Computed values

When a freestanding sheet of ZrSeS is calculated with GFN1-xTB (tight binding), the electron effective mass m* is 1.42 mₑ.